| Crystal | System | Method | Hafnium–chlorine Wiberg bond order (WBO) | Lowest Hf–OH WBI | Highest Wiberg bond index (WBI) between Hf and a hydroxide ligand | Hf–OH2 Wiberg bond index |
|---|---|---|---|---|---|---|
| aqueous [HfCl(OH)4(H2O)]⁻ | octahedral, singlet | ωB97M-V/SMD//B3LYP-D4 with no outer waters | 0.51 | 0.72 | 0.82 | 0.27 |